Simulation summary

Zn₃CdS₂Te₂ (P3m1, no. 156), (11-20) surface, 6.2 Å thick film by PBEsol -> E_surf 0.3 J/m^2
BiCs₂F₆ (Fm-3m, no. 225), (111) surface, 5.4 Å thick film by PBEsol -> E_surf 0.1 J/m^2
Ni₃Sr₂ (Immm, no. 71), (100) surface, 6.3 Å thick film by PBEsol -> E_surf 1.0 J/m^2
CsO₃Cl (R3m, no. 160), (11-20) surface, 9.5 Å thick film by PBEsol -> E_surf 0.1 J/m^2
Al₂Fe₃Si (P6₃/mmc, no. 194), (10-10) surface, 12.4 Å thick film by r²SCAN -> E_surf 1.9 J/m^2
ZrSc₂O (P6₃/mmc, no. 194), (10-10) surface, 5.4 Å thick film by PBEsol -> E_surf 1.6 J/m^2
SbP₅ (P2₁/m, no. 11), (001) surface, 5.4 Å thick film by SevenNet-l3i5 (machine-learned potential) -> E_surf 0.2 J/m^2
Mo₅V₄ (C2/m, no. 12), (110) surface, 7.4 Å thick film by HSE06 (remark: doubtful: it includes the strain energy of another functional's geometry) -> E_surf 3.3 J/m^2
InZrSb₂ (Amm2, no. 38), (010) surface, 7.9 Å thick film by PBEsol -> E_surf 0.9 J/m^2
Bi₃Au₃Ba (P6₃/m, no. 176), (0001) surface, 4.8 Å thick film by PBEsol -> E_surf 0.6 J/m^2
ordered PbS₀.₈Se₀.₂ (I4/m, no. 87), (100) surface, 9.4 Å thick film by PBEsol -> E_surf 0.3 J/m^2
Nb2WMo8 (C2/m), (100) surface, 7.8 Å film by MACE-MPA-0 (machine-learned potential) -> E_surf 3.0 J/m^2
Al₃Cu₃Ni₂ (P-62m, no. 189), (10-10) surface, 11.2 Å thick film by MACE-MPA-0 (machine-learned potential) -> E_surf 1.8 J/m^2
RuSn4 (Ccce), (110) surface, 10.9 Å film by PBEsol -> E_surf 0.9 J/m^2
Al₂GaAs₃ (Pmn2₁, no. 31), (100) surface, 10.0 Å thick film by r²SCAN -> E_surf 0.8 J/m^2
AlCa₂F₈ (C2/m, no. 12), (100) surface, 4.4 Å thick film by PET-MAD-S 1.6 (machine-learned potential) -> E_surf 0.8 J/m^2
InLaO (P4/nmm, no. 129), (100) surface, 4.0 Å thick film by SevenNet-0 (machine-learned potential) -> E_surf 0.6 J/m^2
InIr₂Ca₂ (P4/mbm, no. 127), (100) surface, 10.3 Å thick film by HSE06 (remark: doubtful: it includes the strain energy of another functional's geometry) -> E_surf 1.1 J/m^2
Mn₅V₄Nb (P4/mmm, no. 123), (110) surface, 4.1 Å thick film by PBEsol (remark: doubtful) -> E_surf 3.0 J/m^2
MnSb₂O₆ (P-31m, no. 162), (11-20) surface, 5.2 Å thick film by r2SCAN+rVV10 (remark: doubtful: it includes the strain energy of another functional's geometry) -> E_surf 1.7 J/m^2
TaFeGe (P-62m), (10-10) surface, 21.4 Å film by HSE06 (remark: doubtful: it includes the strain energy of another functional's geometry) -> E_surf -1.3 J/m^2
Ga₅NAs₄ (Imm2, no. 44), (100) surface, 7.7 Å thick film by r²SCAN -> E_surf 0.6 J/m^2
Ga3AlPSb3 (P3m1), (11-20) surface, 6.3 Å film by HSE06 -> E_surf 0.5 J/m^2
TaTiO₄ (P2/c, no. 13), (010) surface, 16.9 Å thick film by r2SCAN+D3(BJ)-ATM (remark: doubtful: it includes the strain energy of another functional's geometry) -> E_surf 1.6 J/m^2
Nb₂Ti₃C₂N₃ (I4/mmm, no. 139), (001) surface, 10.8 Å thick film by r²SCAN -> E_surf 2.0 J/m^2
LiO (P-6m2), (11-20) surface, 7.8 Å film by PET-MAD-S 1.6 (machine-learned potential) -> E_surf 1.1 J/m^2
WFe₅Si₄ (P4/mmm, no. 123), (110) surface, 7.7 Å thick film by HSEsol (remark: doubtful: it includes the strain energy of another functional's geometry) -> E_surf 3.0 J/m^2
KCuTe (P-6m2), (11-20) surface, 15.4 Å film by PBEsol -> E_surf 0.4 J/m^2
TaMg₂N₃ (C2/c, no. 15), (110) surface, 5.0 Å thick film by PBEsol -> E_surf 1.5 J/m^2
Ag5Se (P-62m), (10-10) surface, 13.1 Å film by PBEsol -> E_surf 0.8 J/m^2
AlZr₂Si₂ (Immm, no. 71), (100) surface, 7.7 Å thick film by r2SCAN+SOC (remark: doubtful: it includes the strain energy of another functional's geometry) -> E_surf 1.8 J/m^2
TiZrHf₂N₄ (C2/m, no. 12), (010) surface, 7.9 Å thick film by MACE-MPA-0 (machine-learned potential) -> E_surf 2.4 J/m^2